## NbPt2 [Immm, orthorhombic], ε = +3% along [010], all other strain components zero
rMS-RPBEl results
calculated band gap: 0.00 eV